First-principles data

In2ZrBr2Cl4 (space group C2/m) was studied in r²SCAN+rVV10 shifted to the HSE06 gap, where its direct-transition absorption onset at α = 1 × 10⁴ cm⁻¹ equals 3.45 eV, its calculated onset energy in excess of the band gap Eg equals 0.37 eV, its direct-transition absorption onset at α = 10 × 10⁴ cm⁻¹ equals 3.63 eV, its direct contribution to the absorption coefficient at 589 nm equals 0.00 per μm and its ideal solar cell efficiency η (thickness L = 0.5 μm, direct absorption) equals 1.5 %.
Within r²SCAN shifted to the HSE06 gap, Na2ZrMo3O12 (space group C2/c) is found to have a direct-transition absorption onset at α = 1 × 10⁴ cm⁻¹ of 4.25 eV, a calculated onset energy in excess of the band gap Eg of 0.07 eV, a direct-transition absorption onset at α = 10 × 10⁴ cm⁻¹ of 4.68 eV, a direct contribution to the absorption coefficient at 589 nm of 0.00 per μm and an ideal solar cell efficiency η (thickness L = 0.5 μm, direct absorption) of 0.0 %.
BaCuF5 (space group Imma) was studied in r²SCAN shifted to the HSE06 gap, where its direct-transition absorption onset at α = 1 × 10⁴ cm⁻¹ equals 4.03 eV, its calculated onset energy in excess of the band gap Eg equals 0.55 eV, its direct-transition absorption onset at α = 10 × 10⁴ cm⁻¹ equals 4.09 eV, its direct contribution to the absorption coefficient at 589 nm equals 0.00 per μm and its ideal solar cell efficiency η (thickness L = 0.5 μm, direct absorption) equals 0.4 %.
CsHBrF (space group Pm) was studied in r²SCAN+rVV10 shifted to the HSE06 gap, where its direct-transition absorption onset at α = 1 × 10⁴ cm⁻¹ equals 5.73 eV, its calculated onset energy in excess of the band gap Eg equals 0.12 eV, its direct-transition absorption onset at α = 10 × 10⁴ cm⁻¹ equals 6.64 eV, its direct contribution to the absorption coefficient at 589 nm equals 0.00 per μm and its ideal solar cell efficiency η (thickness L = 0.5 μm, direct absorption) equals 0.0 %.